DFT results

Hf₂TaTiN₄ (Cmmm, no. 65) / PBEsol / formation energy -1.67 eV atom⁻¹
ordered ReS₁.₅Se₀.₅ (Pm, no. 6) / PBE+D3(BJ) / formation energy -0.42 eV atom⁻¹
In₂GaAlO₆ (P6̄m2, no. 187) / rSCAN (remark: doubtful: it includes the strain energy of another functional's geometry) / formation energy -2.25 eV atom⁻¹
SrGeTeS6 (P-31c) / r2SCAN / formation energy -0.47 eV atom⁻¹